DFT results

1. BaLa2VO5 (space group Immm): HSE computed electronic band gap 0.99 eV